Simulation summary

DFT-LDA gives ordered SnS₀.₅Te₀.₅ [No. 6] an average volume per atom of 28.3 Å³ per atom. PET-OMat-S (machine-learned potential) gives LaZn3B [Pm-3m] (at 4 GPa) an average volume per atom of 16.8 Å³ per atom.